Formula; Symmetry; Method; Density of states N(E) averaged over approximately E_F ± 0.4 eV [states/eV per atom]
Pt₄NiCuAl₉ intermetallic; Cm; HSEsol; 0.372